Computed values

formula & case & theory & remark & result \\
\hline
the gas-phase dissociative ionization e⁻ + GaMe2(OEt) → GaMe2 + OEt⁺ (rearranged) + 2 e⁻ & - & CCSD(T)//ωB97X-D3(BJ) & not checked against measurements & 0 K thermochemical threshold energy 10.54 eV \\
amorphous Ga-Zn oxide (Ga:Zn = 1:1) & Zn atom (bonded to 4 O; 3.16 Å from the defect) at interstitial H (charge -1; as a hydroxyl; nearest metals Ga at 2.4 Å, Zn at 2.4 Å, Zn at 2.7 Å, Zn at 3.1 Å and Zn at 3.2 Å) & r²SCAN & such values missed their lab check; a learned potential made the glass; metals trap two of the electrons, and in HSE06 such forms are almost never as stable as charge +1; includes a lasting rearrangement of the glass & ⁶⁷Zn quadrupolar coupling constant C_Q 12.7 MHz; electric field gradient asymmetry parameter 0.51 \\
dissociation of gaseous La(SiH3)Cl2⁺ into La(SiH3)Cl and Cl⁺ & - & ωB97M-V//ωB97X-D3(BJ) & not checked against measurements & dissociation energy D_0 10.66 eV \\
non-crystalline Ga-Zn oxide of metal composition Ga:Zn = 2:1 & O atom (bonded to 2 Ga and 1 Zn; 3.46 Å from the defect) at an O vacancy (charge 0; the missing O was bonded to 3 Ga; nearest metals Ga at 1.4 Å, Ga at 1.6 Å, Ga at 2.3 Å, Zn at 3.2 Å and Ga at 3.3 Å) & LAK on r2SCAN geometries & such values missed their lab check; a learned potential made the glass & C_Q(¹⁷O) 3.75 MHz \\
zinc and silicon co-doped AlN, hexagonal BN-like polymorph with planarity enforced, 8.33% and 8.33% of cation sites respectively & zero stress, one Al40Zn4Si4N48 special quasirandom structure (SQS) & DFT-LDA & not checked against measurements & lattice constant a 3.269 angstrom; c 4.142 angstrom \\
decomposition of chemisorbed or physisorbed CH3CCH to surface-bound CH3CC and H on Al/Co-terminated CoAl(110) & - & harmonic transition-state theory on RPBE//rev-vdW-DF2 & - & decadic logarithm of the forward rate coefficient in s⁻¹ at 200 °C 5.4; decadic logarithm of the forward rate coefficient in s⁻¹ at 300 °C 6.9; decadic logarithm of the forward rate coefficient in s⁻¹ at 400 °C 8.0; log₁₀(k_−1/s⁻¹), reverse step, per site with θ = 1 for each reacting adsorbate, T = 300 °C 5.4; log10 of the reaction probability per gas-surface collision at 300 °C 0.0 \\
interstitial carbon just below the silicon-terminated (10-12) surface of NbSi2 & C: 1.0 at./nm², strongest-binding site 2.15–4.3 Å deep & rev-vdW-DF2 & this method missed its lab check on pure metals & E_abs(C) relative to gas-phase CH4 minus 2 H2 (negative = energetically favorable) 3.41 eV; E − E(C on surface) 1.65 eV \\
Al(N(CH3)2)Cp adsorbed on Al/Ir-terminated IrAl(110) & - & rev-vdW-DF2 & this method missed its lab check & formation energy w.r.t. Al(s) + CH4(g) + NH3(g) + H2(g) 4.29 eV \\
Se site substituted by OH in free-standing 2D 1T-SnSe2 & - & HSE & depends on the cell's size; not checked against measurements & formation energy when neutral (from O2 gas, H2 gas and solid Se) -1.64 eV \\
the gas-phase dissociation HfCl(OMe)⁺ → HfCl + OCH3⁺ (rearranged) & - & ωB97M-V//ωB97X-D3(BJ) & not checked against measurements & dissociation energy D_0 5.52 eV \\
single gas-phase pair of neutral N and Au atoms & lowest-energy state found, with respect to the isolated atoms & scalar-relativistic r2SCAN & not checked against measurements & interaction energy at a separation of 0.2 Å 8668.6 eV; interaction energy at a separation of 0.25 Å 5356.8 eV; interaction energy at a separation of 0.3 Å 3491.2 eV; interaction energy at a separation of 0.35 Å 2344.4 eV; interaction energy at a separation of 0.4 Å 1629.8 eV; interaction energy at a separation of 0.45 Å 1168.9 eV \\
wurtzite ZnO(0001) hydroxylated with 5.6 bridging OH per nm², after substitution of 1.8 OH per nm² by F & surface unit cell of 1.08 nm² & r2SCAN+rVV10 & the polar slab has an unscreened field & broken back-bond count per simulation cell 0.0 \\
CF3C(O)2CHCO/Cu(111) adsorption system & - & optB88-vdW//rev-vdW-DF2 & the same calculation in rev-vdW-DF2 missed its lab check & E_form using H2O, CH4, HF and H2 gases as references 7.89 eV \\
clean (111) surface of rhodium & Cl atom (bonded to Si, and to Rh of the surface) of intact adsorbed SiMe3Cl, surface coverage 1.01 nm⁻² & RPBE ΔSCF on r2SCAN+rVV10 geometries & its lab check passed, but had no case like this; at best metastable, as a reacted form is lower & BE(Cl 2p3/2) relative to the Fermi edge with single-line experimental calibration 199.58 eV \\
low-density amorphous InGaZnO4 (5.53 g/cm³) & In atom (neighbours O at 2.01, 2.14 and 2.23 Å; nearest metal Zn at 2.61 Å; 2.96 Å from the defect) with the most spin in its sphere at an O vacancy holding one H (charge 0; as H on metal; the missing O was bonded to 3 In and 1 Ga; nearest metals Ga at 1.9 Å, In at 2.6 Å, In at 2.6 Å, In at 3.2 Å and Ga at 3.2 Å) & r²SCAN & not checked against measurements; a learned potential made the glass; this method's Ga and In couplings were 30 to 70% too small in two measured radicals; the isotropic part lacks core polarization; this form is never the stable one in HSE06 & Fermi contact term for ¹¹⁵In 4494 MHz; ¹¹⁵In hyperfine coupling tensor principal component (smallest in magnitude) 4396 MHz; principal ¹¹⁵In hyperfine coupling constant of intermediate magnitude 4401 MHz; ¹¹⁵In A-tensor principal value (largest by absolute value) 4684 MHz \\
the reaction SiFI3* → SiI3* + F* on Si-terminated IrSi(011) (axes b < a < c) & - & rev-vdW-DF2 & this method missed its lab check; the path may rise further; only an estimate, as no saddle converged & E_a from the adsorbed reactant 0.14 eV; energy of the activated complex relative to the reactant in the gas phase -0.69 eV \\
the first intermediate in the aqueous cleavage of the Si-N bond of Si(NHSiH3)2F-NHSiH3 (a cluster model of silicon nitride) by water (helped by F⁻) & 3 further explicit waters, etchant at 1 mol/L, associative path; at this point: adduct & B3LYP-D4/C-PCM & - & Si–N_LG distance (LG: leaving group) 1.758 angstrom; internuclear separation R(Si–O) of the new bond 1.839 angstrom; ∠(new bond, bond to LG) 90 degrees \\
non-crystalline Ga-Zn oxide of metal composition Ga:Zn = 5:1 & quenched, defect-free, sample ID 1 & HSE06 ΔSCF on r2SCAN geometries & such values missed their lab check; a learned potential made the glass & change in the average O 1s − Ga 2p binding energy difference relative to crystalline β-Ga2O3 -0.13 eV; avg. O 1s − Zn 2p BE separation shift (sample minus ZnO crystal) 0.02 eV \\
an isolated pair of neutral V and Rh atoms & lowest electronic state found, head-on collision, by centre-of-mass energy & scalar-relativistic ωB97M-V & not checked against measurements & internuclear separation at closest approach for E = 1000 eV 0.595 angstrom; internuclear separation at closest approach for E = 3000 eV 0.4114 angstrom \\
the gas-phase dissociative electron attachment e⁻ + SnOBr2 → SnOBr + Br⁻ & - & PBE0-D3(BJ)//ωB97X-D3(BJ) & not checked against measurements & 0 K thermochemical threshold energy -0.96 eV \\
aqueous cleavage of the Si-Si bond of SiF-Si under the dimer of a nine-atom cage cut from Si(100) and capped with H (a cluster model of silicon) by F⁻ & associative attack at 1 molar etchant, with 3 more water molecules included explicitly & LC-ωPBE-D3(BJ)/SMD//B3LYP-D4 & this method missed its lab check; the change with temperature is unreliable; rough, as its top isn't a saddle & log10 of the Eyring rate constant per bond (s⁻¹) at 80 °C and 1 M etchant -2.9 \\
amorphous InGaZnO_x (In/Ga/Zn molar ratio 1/4/1) & In atom (bonded to 6 O; 3.81 Å from the defect) at an O vacancy holding two H (charge +2; as one H on metal and a hydroxyl; the missing O was bonded to 1 In and 2 Ga; nearest metals Ga at 1.6 Å, Ga at 2.0 Å, In at 2.6 Å, Ga at 3.2 Å and Ga at 3.3 Å) & r²SCAN & not checked against measurements; a learned potential made the glass; without the cell's charged background, about 0.2 eV higher per unit of positive charge; with the core hole its sign may differ & initial-state chemical shift of the In 1s binding energy from its mean in the defect-free film 0.03 eV; initial-state chemical shift of the In 1s XPS binding energy from the same atom's defect-free value 0.08 eV \\
a free-standing (010) film of 6 cation layers cut from monoclinic (P21/c) ZrO2 & with 2 × (O added as a peroxide) on each face per 27 Å² cell & HSE06 on r2SCAN+rVV10 geometries & this method missed its lab check; the k-mesh can miss a band edge & ionization energy from the bulk VBM averaged over both surfaces 9.00 eV \\
adsorbed SiCl4 on fluorinated monoclinic-phase HfO2(001) with a bridging F density of 7.6 nm⁻² & coverage 0.95 per nm², reacted: split into SiCl3 (on Hf and O) and Cl (on Hf), 1 Si-Cl bond opened & rev-vdW-DF2//r2SCAN+rVV10 & not checked against measurements; one of several forms of this termination; the surface is metastable, as it has a lower form; other products may be lower & adsorption energy with surface reaction, referenced to the gas-phase molecule (exothermic negative) -1.31 eV \\